crystal  symmetry  theory  result
TaNb3  Fm-3m, no. 225  GGA-PBE  ΔHf 0.00 eV/atom
Tl2NiMnCl6  P4/mmm  r²SCAN+U+rVV10 fit to orders, mean field  T_N^MF (total-energy mapping) 369 K
BaSi2B2O8  P-3  HSE  calculated Eg (direct) 7.13 eV
ScAl3CO4  R3m, no. 160  r²SCAN  volume per atom 10.8 Å3/atom